Relaxed structures from a DFT study of B on Si's site next to C on Si's site in SiC (P63mc)

They can include metastable forms and reference structures, such as a clean host or a free molecule. Learned potentials proposed many of the starting structures, and made any amorphous part.

A periodic cell (BC201Si198, charge -1), relaxed in r2SCAN:
400
Lattice="15.3893 0 0 -7.6947 13.3275 0 0 0 20.1545" pbc="T T T"
Si -0.002 0.009 0.014
Si 3.076 0.003 0.005
Si 6.155 0 0.003
Si 9.234 0.001 0.004
Si 12.313 0.009 0.015
Si 1.531 2.665 0.014
Si 4.613 2.665 0.007
Si 7.696 2.665 0.006
Si 10.78 2.664 0.015
Si -3.072 5.326 0.014
Si -0.005 5.326 0.015
Si 3.074 5.33 0.007
Si 6.155 5.331 0.003
Si 9.236 5.33 0.005
Si -4.615 7.996 0.005
Si -1.538 7.995 0.005
Si 1.535 7.995 0.008
Si 4.615 7.997 0.004
Si 7.695 7.997 0.003
Si -6.156 10.665 0.005
Si -3.078 10.663 0.003
Si -0.001 10.662 0.003
Si 3.077 10.665 0.006
Si 6.155 10.666 0.005
C -0.005 0.016 1.909
C 3.075 0.004 1.893
C 6.155 0 1.891
C 9.235 0.002 1.892
C 12.316 0.016 1.911
C -1.538 2.667 1.871
C 1.523 2.664 1.908
C 4.61 2.664 1.897
C 7.698 2.664 1.895
C 10.788 2.663 1.911
C -3.067 5.32 1.909
C -0.01 5.319 1.908
C 3.075 5.33 1.894
C 6.155 5.331 1.892
C 9.236 5.33 1.893
C -4.613 7.994 1.894
C -1.537 7.993 1.893
C 1.533 7.993 1.897
C 4.615 7.997 1.892
C 7.695 7.998 1.891
C -6.156 10.667 1.894
C -3.078 10.662 1.891
C -0.001 10.662 1.892
C 3.077 10.667 1.896
C 6.155 10.666 1.893
Si 3.061 1.781 2.536
Si 6.153 1.778 2.526
Si 9.245 1.778 2.528
Si 1.535 4.441 2.538
Si 4.614 4.442 2.525
Si 7.696 4.442 2.524
Si 10.775 4.442 2.533
Si -3.072 7.099 2.527
Si -0.006 7.092 2.536
Si 3.075 7.107 2.525
Si 6.155 7.108 2.523
Si 9.235 7.108 2.523
Si -4.617 9.774 2.524
Si -1.539 9.77 2.525
Si 1.537 9.772 2.526
Si 4.617 9.775 2.524
Si 7.694 9.776 2.523
Si -6.161 12.45 2.527
Si -3.081 12.441 2.525
Si 0.001 12.44 2.523
Si 3.084 12.449 2.528
Si 6.156 12.443 2.533
Si -0.035 1.802 2.564
Si 12.352 1.801 2.566
Si -1.535 4.401 2.564
C 3.03 1.786 4.43
C 6.153 1.779 4.42
C 9.271 1.781 4.42
C 1.541 4.444 4.422
C 4.614 4.443 4.417
C 7.696 4.443 4.417
C 10.771 4.445 4.422
C -3.062 7.075 4.418
C -0.016 7.063 4.43
C 3.076 7.107 4.417
C 6.156 7.108 4.417
C 9.235 7.107 4.417
C -4.618 9.773 4.417
C -1.539 9.766 4.419
C 1.539 9.77 4.42
C 4.617 9.775 4.417
C 7.694 9.776 4.417
C -3.085 12.443 4.419
C 0.004 12.442 4.418
C 6.156 12.437 4.422
C -6.177 12.47 4.418
C 3.099 12.47 4.42
C -0.17 1.882 4.489
C 12.489 1.881 4.499
C -1.534 4.244 4.489
Si 3.064 0.013 5.046
Si 6.154 0.001 5.042
Si 9.243 0.006 5.043
Si 4.594 2.667 5.045
Si 7.707 2.666 5.041
Si 3.072 5.328 5.045
Si 6.154 5.329 5.041
Si 9.236 5.33 5.043
Si -4.609 7.983 5.04
Si -1.535 7.979 5.046
Si 1.528 7.977 5.045
Si 4.613 7.997 5.04
Si 7.696 7.998 5.04
Si -6.163 10.676 5.04
Si -3.079 10.662 5.041
Si 0 10.66 5.041
Si 3.084 10.674 5.041
Si 6.156 10.665 5.043
Si 12.352 0.045 5.055
Si 15.353 0.046 5.052
C -1.514 2.681 5.075
Si 1.466 2.692 5.093
Si 10.831 2.679 5.055
Si -0.014 5.256 5.093
Si 12.332 5.278 5.052
C -1.451 2.717 6.764
C 0 0 6.926
C 3.064 0.015 6.931
C 6.153 0.002 6.929
C 9.236 0.002 6.929
C 12.323 0.012 6.931
C 4.595 2.669 6.929
C 7.696 2.667 6.928
C 10.788 2.671 6.931
C -3.079 5.332 6.926
C 3.078 5.332 6.927
C 6.154 5.332 6.928
C 9.233 5.332 6.928
C -4.615 7.994 6.927
C -1.533 7.978 6.93
C 1.53 7.977 6.929
C 4.616 7.996 6.928
C 7.694 7.997 6.928
C -6.158 10.665 6.927
C -3.08 10.661 6.929
C -0.001 10.659 6.929
C 3.079 10.663 6.928
C 6.156 10.662 6.928
C 1.439 2.724 6.964
C 0 5.216 6.964
Si 13.875 0.951 7.503
B -0.012 3.548 7.484
Si 12.377 3.545 7.503
Si 1.512 0.935 7.55
Si 4.606 0.894 7.556
Si 7.695 0.889 7.557
Si 10.782 0.895 7.552
Si 3.024 3.554 7.552
Si 6.144 3.553 7.554
Si 9.244 3.555 7.556
Si -1.513 6.174 7.55
Si 1.512 6.174 7.552
Si 4.609 6.216 7.557
Si 7.694 6.218 7.557
Si 10.779 6.214 7.555
Si -3.072 8.876 7.556
Si -0.001 8.874 7.555
Si 3.071 8.876 7.554
Si 6.154 8.886 7.557
Si 9.235 8.886 7.554
Si -4.622 11.561 7.556
Si -1.54 11.55 7.557
Si 1.539 11.551 7.557
Si 4.622 11.56 7.555
Si 7.693 11.56 7.555
C -0.015 3.546 9.309
C 1.537 0.889 9.446
C 10.772 0.889 9.447
C 13.852 0.905 9.417
C 12.326 3.548 9.417
C 3.073 3.556 9.449
C -1.54 6.218 9.445
C 1.538 6.215 9.448
C 4.615 0.89 9.452
C 7.694 0.889 9.453
C 6.154 3.554 9.451
C 9.236 3.554 9.451
C 4.616 6.219 9.453
C 7.694 6.219 9.453
C 10.773 6.218 9.451
C -3.078 8.884 9.452
C -0.001 8.884 9.452
C 3.076 8.884 9.451
C 6.155 8.886 9.453
C 9.234 8.886 9.451
C -4.618 11.552 9.452
C -1.54 11.551 9.453
C 1.538 11.551 9.453
C 4.618 11.553 9.451
C 7.693 11.553 9.451
Si -1.511 2.683 10.023
Si 1.502 2.683 10.02
Si -0.004 5.292 10.02
Si -0.004 0.012 10.056
Si 3.07 0.006 10.068
Si 6.153 0.002 10.073
Si 9.235 0.002 10.071
Si 12.321 0.012 10.055
Si 4.607 2.669 10.068
Si 7.695 2.667 10.071
Si 10.787 2.669 10.055
Si -3.07 5.322 10.055
Si 3.071 5.328 10.069
Si 6.153 5.331 10.073
Si 9.235 5.331 10.072
Si -4.616 7.994 10.072
Si -1.538 7.988 10.068
Si 1.536 7.987 10.068
Si 4.615 7.995 10.073
Si 7.694 7.997 10.074
Si -6.158 10.665 10.072
Si -3.08 10.661 10.073
Si -0.001 10.659 10.073
Si 3.079 10.662 10.072
Si 6.156 10.665 10.072
C -1.534 2.669 11.939
C 1.529 2.671 11.938
C -0.001 5.321 11.938
C 3.075 0.001 11.961
C 6.155 0.001 11.964
C 9.234 0.001 11.963
C 12.315 0.003 11.953
C 15.385 0.002 11.954
C 4.615 2.667 11.962
C 7.694 2.667 11.963
C 10.776 2.668 11.953
C 3.077 5.331 11.963
C 6.155 5.331 11.965
C 9.233 5.331 11.964
C 12.311 5.327 11.954
C -4.618 7.996 11.964
C -1.54 7.994 11.961
C 1.538 7.995 11.962
C 4.616 7.997 11.965
C 7.694 7.997 11.966
C -6.157 10.662 11.964
C -3.079 10.662 11.965
C -0.001 10.662 11.964
C 3.078 10.662 11.964
C 6.155 10.662 11.964
Si -0.002 1.783 12.578
Si 3.067 1.783 12.579
Si 6.153 1.779 12.592
Si 9.237 1.78 12.588
Si 12.32 1.783 12.577
Si -1.535 4.439 12.577
Si 1.533 4.44 12.579
Si 4.613 4.443 12.592
Si 7.694 4.443 12.594
Si 10.775 4.442 12.588
Si -3.077 7.104 12.587
Si -0.001 7.097 12.579
Si 3.076 7.106 12.592
Si 6.155 7.108 12.594
Si 9.233 7.108 12.594
Si -4.618 9.774 12.593
Si -1.539 9.771 12.592
Si 1.538 9.771 12.592
Si 4.617 9.774 12.594
Si 7.694 9.775 12.594
Si -6.16 12.443 12.588
Si -3.081 12.441 12.592
Si 0 12.44 12.593
Si 3.081 12.442 12.588
Si 6.156 12.443 12.588
C -0.001 1.778 14.483
C 3.074 1.779 14.483
C 6.155 1.778 14.491
C 9.235 1.779 14.488
C 12.313 1.779 14.482
C -1.539 4.442 14.483
C 1.537 4.442 14.484
C 4.616 4.444 14.492
C 7.694 4.443 14.492
C 10.772 4.443 14.488
C -3.079 7.107 14.488
C -0.001 7.105 14.483
C 3.077 7.108 14.492
C 6.155 7.109 14.493
C 9.233 7.108 14.493
C -4.618 9.774 14.492
C -1.54 9.773 14.491
C 1.539 9.773 14.491
C 4.617 9.774 14.492
C 7.694 9.774 14.493
C -6.158 12.44 14.488
C -3.079 12.44 14.491
C 0 12.44 14.491
C 3.079 12.44 14.488
C 6.155 12.44 14.488
Si -0.001 0.003 15.11
Si 3.075 0.003 15.11
Si 6.155 0.001 15.114
Si 9.235 0.001 15.112
Si 12.312 0.003 15.11
Si -1.538 2.667 15.108
Si 1.536 2.667 15.109
Si 4.613 2.666 15.112
Si 7.695 2.666 15.114
Si 10.775 2.666 15.11
Si -3.076 5.33 15.11
Si -0.001 5.329 15.109
Si 3.075 5.33 15.113
Si 6.155 5.331 15.115
Si 9.235 5.331 15.115
Si -4.616 7.996 15.114
Si -1.538 7.994 15.11
Si 1.537 7.994 15.112
Si 4.615 7.997 15.115
Si 7.694 7.997 15.115
Si -6.157 10.664 15.114
Si -3.079 10.662 15.114
Si -0.001 10.662 15.113
Si 3.078 10.663 15.114
Si 6.155 10.664 15.115
C -0.001 0.002 17.003
C 3.076 0.002 17.004
C 6.155 0.001 17.005
C 9.234 0.001 17.005
C 12.311 0.002 17.003
C -1.539 2.666 17.002
C 1.538 2.666 17.002
C 4.615 2.666 17.005
C 7.695 2.666 17.006
C 10.773 2.666 17.003
C -3.077 5.331 17.003
C -0.001 5.331 17.002
C 3.076 5.331 17.006
C 6.155 5.331 17.007
C 9.235 5.33 17.008
C -4.617 7.996 17.006
C -1.539 7.995 17.004
C 1.537 7.996 17.005
C 4.616 7.997 17.007
C 7.694 7.997 17.007
C -6.157 10.663 17.006
C -3.079 10.662 17.005
C -0.001 10.662 17.005
C 3.078 10.663 17.006
C 6.155 10.664 17.008
Si 1.537 0.89 17.637
Si 4.615 0.889 17.636
Si 7.694 0.889 17.637
Si 10.774 0.89 17.638
Si 13.85 0.889 17.635
Si 0 3.555 17.635
Si 3.075 3.553 17.639
Si 6.155 3.553 17.638
Si 9.236 3.553 17.639
Si 12.311 3.555 17.635
Si -1.539 6.218 17.637
Si 1.536 6.218 17.639
Si 4.615 6.219 17.637
Si 7.695 6.219 17.638
Si 10.775 6.218 17.639
Si -3.077 8.885 17.636
Si -0.001 8.884 17.636
Si 3.076 8.885 17.638
Si 6.155 8.887 17.637
Si 9.234 8.886 17.637
Si -4.617 11.552 17.636
Si -1.54 11.551 17.636
Si 1.538 11.551 17.637
Si 4.616 11.554 17.639
Si 7.694 11.554 17.639
C 1.537 0.891 19.535
C 4.616 0.889 19.533
C 7.695 0.889 19.533
C 10.774 0.89 19.536
C 13.85 0.89 19.531
C -0.001 3.554 19.531
C 3.073 3.552 19.538
C 6.155 3.553 19.535
C 9.238 3.552 19.539
C 12.312 3.554 19.531
C -1.539 6.218 19.536
C 1.534 6.218 19.538
C 4.615 6.219 19.534
C 7.696 6.219 19.534
C 10.777 6.217 19.538
C -3.077 8.885 19.533
C -0.001 8.885 19.533
C 3.075 8.886 19.535
C 6.155 8.887 19.534
C 9.235 8.886 19.534
C -4.617 11.552 19.533
C -1.539 11.551 19.532
C 1.538 11.552 19.533
C 4.616 11.557 19.539
C 7.694 11.556 19.538
Si -1.539 2.667 20.151
